Calculated properties

Task: estimate the PBEsol on r²SCAN+rVV10 geometries result for an MFM capacitor at V = 0 (film: Pca21 Hf0.5Zr0.5O2 (001), both electrodes: Mo (110)) (8 cation planes thick, ordered alloy, bcc Mo strained to fit the film, abrupt single-domain model, polarization counted from cubic fluorite, with Al in place of all the outermost cations and 1/2 O removed for each outermost cation at its top interface) (remark: not checked against measurements; such voltages were far off in lab checks, mostly with the wrong sign).
Answer: built-in potential Vbi (n-type Schottky barrier at the top electrode minus that at the bottom, at D = 0) 0.41 V

Q: What does r²SCAN+rVV10 give for a short-circuited Al(111)/wurtzite Al0.67Sc0.33N(0001)/Al(111) capacitor (8 cation planes thick, ordered alloy with zigzag chains of the rarer cation, fcc Al strained to fit the film, abrupt single-domain model, with 1/3 N removed for each outermost cation at its top interface) (remark: not checked against measurements; an electrode reconstructed; such voltages were far off in lab checks, mostly with the wrong sign)?
A: The built-in potential Vbi (n-type Schottky barrier at the top electrode minus that at the bottom, at D = 0) is -0.34 V.